Q: What does SevenNet-l3i5 (machine-learned potential) give for Pd₃Ga₂Sn₂ [Cm]?
A: The frequency of the lowest Γ-point optical mode (negative values denote imaginary frequencies) is 59.81 cm^-1.

Task: estimate the MEAM (force field) result for MgAl3 [Cmmm] (+3% biaxial strain in the (001) plane, other dimensions held).
Answer: frequency of the lowest Γ-point optical mode (negative values denote imaginary frequencies) 118.6 cm^-1

Task: estimate the DFT (r2SCAN) result for hcp scandium (+1.5% (10-10) biaxial strain).
Answer: frequency of the lowest Γ-point optical mode (negative values denote imaginary frequencies) 122.6 cm^-1

Task: estimate the DFT (LDA) result for YHF [F-43m] (at 12 GPa) (remark: doubtful).
Answer: frequency of the lowest Γ-point optical mode (negative values denote imaginary frequencies) 385.2 cm^-1

Task: estimate the GFN1-xTB (tight binding) result for MnP-type nickel monosilicide [Pnma] (+1.2% uniaxial deformation along [001]) (remark: doubtful: it relaxed to a cell whose proportions differ from the given one's by over 8%).
Answer: frequency of the lowest Γ-point optical mode (negative values denote imaginary frequencies) 72.61 cm^-1

Q: What does DFT-PBEsol give for In3ClBr2 [P-6m2]?
A: The frequency of the lowest Γ-point optical mode (negative values denote imaginary frequencies) is 23.10 cm^-1.

Experimentally, unstrained MgF2 (P42/mnm) has a refractive index of 1.39 (at 500 nm, wavelength approximate) and a size of the birefringence of 0.012 (single crystal, at 589.3 nm). Experimentally, unstrained MgF2 (rutile, P42/mnm) has an electronic permittivity of 1.91.
Q: What does DFT-PBEsol give for rutile magnesium fluoride [P4₂/mnm] (-1% (001) biaxial strain)?
A: The frequency of the lowest Γ-point optical mode (negative values denote imaginary frequencies) is 76.18 cm^-1, the mean electronic dielectric constant ε_∞ is 2.003, the directionally averaged long-wavelength refractive index is 1.415 and the linear birefringence (e-ray index minus o-ray index) is 0.014.

Task: estimate the PET-OMAD-S (machine-learned potential) result for 4H-germanium [P6₃/mmc] (-2% (0001) biaxial strain).
Answer: frequency of the lowest Γ-point optical mode (negative values denote imaginary frequencies) 46.26 cm^-1

Q: What does MACE-MPA-0 (machine-learned potential) give for Ta₃Nb₃Sn₂ [R32]?
A: The frequency of the lowest Γ-point optical mode (negative values denote imaginary frequencies) is 60.78 cm^-1.

Q: What does MEAM (force field) give for wurtzite AlN [P63mc] (-1% biaxial strain in the (0001) plane)?
A: The frequency of the lowest Γ-point optical mode (negative values denote imaginary frequencies) is 182.7 cm^-1.

Task: estimate the PET-OMat-S (machine-learned potential) result for Ti₂RuNiSi₂ [P2₁/m].
Answer: frequency of the lowest Γ-point optical mode (negative values denote imaginary frequencies) 109.5 cm^-1

Q: What does DFT (LDA) give for tetragonal perovskite barium titanium oxide (+1.5% (100) biaxial strain)?
A: The frequency of the lowest Γ-point optical mode (negative values denote imaginary frequencies) is -178.6 cm^-1.